HSE06@PBE gives gold(III) oxide (space group Fdd2, No. 43) a theoretical bandgap of 2.4 eV. Experimentally, SiO2 (P3221) has a band gap of 8.9 eV (hexagonal, direct). RPBE predicts that low quartz (silica) has a theoretical bandgap of 5.6 eV.